MgZrIrCo [F-43m], +3% biaxial strain parallel to (110), zero out-of-plane strain / MACE-MPA-0 (machine-learned potential) (remark: without LO-TO splitting) / maximum zone-center phonon frequency (no LO-TO splitting): 280 1/cm
fct CoPt, [001] axis strained uniaxially by -2% / DFT (PBEsol) (remark: without LO-TO splitting) / maximum zone-center phonon frequency (no LO-TO splitting): 231 1/cm
La6LuScO2 [Fm-3m] / DFT (PBEsol) (remark: without LO-TO splitting) / maximum zone-center phonon frequency (no LO-TO splitting): 338 1/cm
orthorhombic copper germanium selenide / PET-MAD-S 1.6 (machine-learned potential) (remark: without LO-TO splitting) / maximum zone-center phonon frequency (no LO-TO splitting): 262 1/cm
D019 Fe3Ga [P63/mmc], +1.6% biaxial strain in the (10-10) plane, other dimensions held / PET-OMat-S (machine-learned potential) (remark: without LO-TO splitting) / maximum zone-center phonon frequency (no LO-TO splitting): 271 1/cm
LuTaS4 [P2/c] / MACE-MPA-0 (machine-learned potential) (remark: without LO-TO splitting) / maximum zone-center phonon frequency (no LO-TO splitting): 387 1/cm
TiZnAl2 [I4/mmm] / SevenNet-l3i5 (machine-learned potential) (remark: without LO-TO splitting) / maximum zone-center phonon frequency (no LO-TO splitting): 321 1/cm
MnRuPtAl [F-43m] / HSE06 hybrid DFT (remark: without LO-TO splitting) / maximum zone-center phonon frequency (no LO-TO splitting): 294 1/cm